Computed values

Crystal & Space group & System & Method & Result \\
\hline
manganese tin oxide (Mn₆SnO₈) & #225 & - & HSE06 & E_form -1.83 eV atom⁻¹ \\
InAlP2 & P-4m2 & (100) surface & r2SCAN+rVV10 & semi-local DFT electron affinity (EA) 3.76 eV; ionization potential (semilocal DFT) 5.61 eV \\
La-Ru-Ir compound La₁₂RuIr₆ & #148 & (112̄0)-oriented surface & r²SCAN & surface energy 0.83 J/m2 \\
Ta-Ir-Pd compound TaIr₃Pd₂ & #164 & - & r²SCAN & E_form -0.45 eV atom⁻¹ \\
Ta-Nb-W-Re compound Ta₂NbW₄Re₂ & #139 & (110)-oriented surface & r²SCAN & electron work function 4.78 eV \\
Y-Zr compound YZr₂ & #191 & (202̄1)-oriented surface & r²SCAN & electron work function 2.96 eV \\
nickel molybdenum oxide (Ni₂MoO₆) & #60 & - & r2SCAN+U & B_0 142 GPa \\
Nb-Pt-In compound NbPtIn & #216 & - & r²SCAN & magnetization M 0.00 μB/atom \\
lithium nickel chromium oxide (LiNi₄CrO₆) & #12 & - & r2SCAN+U+rVV10 & B_0 197 GPa \\
Bi₂B₃Br₃ & #1 & (121)-oriented surface & r2SCAN+rVV10 & surface energy 0.15 J/m2 \\
thorium uranium carbide (Th₃UC₄) & #65 & - & PBEsol & B_0 147 GPa \\
aluminum vanadium oxide (Al₂VO₄) & #74 & - & r²SCAN & largest atom-resolved magnetic moment 2.07 Bohr magnetons; saturation magnetization 0.00 T; energy by which FM order is favored over the best competing order -293 meV per magnetic atom \\